{"compound": "(101)-oriented alpha-cristobalite SiO2 with a silanol number of 4.9 OH/nm2 (all single silanols)", "system": "reaction La-O-H* + ZrCl4 → La-O-ZrCl3* + HCl (next cycle's ligand exchange; following O-H* + LaCp3 → O-La(C5H5)2* + CpH and then O-La(C5H5)2* + H2O → O-La(C5H5)(OH)* + CpH and then O-La(C5H5)(OH)* + H2O → O-La(OH)2* + CpH; the grafted La is bonded to two O and two OH of the surface), 1.63 nm² cell", "method": "RPBE//r2SCAN+rVV10", "remark": "r2SCAN+rVV10 missed its lab check on barriers; a lower path may exist; the starting surface has a lower form", "intrinsic activation energy (adsorbed state to transition state) [eV]": 0.90, "energy of the transition state with respect to the infinitely separated reactants [eV]": -0.17, "activation energy of the back reaction from an intermediate [eV]": 0.29, "overall barrier Eb (biggest climb from any state to a downstream state, up to and including desorption) [eV]": 0.90}